First-principles data

According to GGA-PBEsol, oxygen-site nitrogen (N_O) (next to 1 Ge and 2 Sn) in ordered Sn0.5Ge0.5O2 in P2/c (1 in 16) has a cell spin magnetic moment of 1 μB and a highest spin magnetic moment among all atomic sites of 0.602 μB.